Computed values

r²SCAN gives C on O's site with added H near the interface of amorphous Al2O3 on bixbyite In2O3(001) (6.2 Å into the bixbyite In2O3 from interface 1) (remark: one site in one model; shallow levels aren't counted; the passivant doesn't stay bonded at the defect; includes a wider rearrangement of the stack; its depth differs with its charge) a stable charge with the Fermi level at the VBM of bixbyite In2O3 of 7 e and a stable charge with the Fermi level at the CBM of bixbyite In2O3 of 3 e.